Calculations on Sc5Sb3AsS (Imm2) with PBEsol yield an average volume per atom of 22 Å³/atom.